{"compound": "Y₇AlN₈", "space_group": "Cm", "method": "r²SCAN", "enthalpy of formation [eV/atom]": -1.74}
{"compound": "EuTe", "space_group": "Fm3̄m", "method": "WC", "remark": "doubtful", "electronic density of states near the Fermi level (within about 0.2 eV) [states/eV per atom]": 0.669, "spin polarization near the Fermi level [%]": 82.93}